{"formula": "ReTaS4", "sg": "Pm, no. 6", "case": "nanosheet, 2 layers", "xc": "HSEsol", "remark": "doubtful", "EA [eV]": 4.41}
{"formula": "ordered AlP0.8As0.2(100)", "sg": "I-4, no. 82", "case": "17.4 Å film", "xc": "DFT-PBEsol", "EA [eV]": 4.70}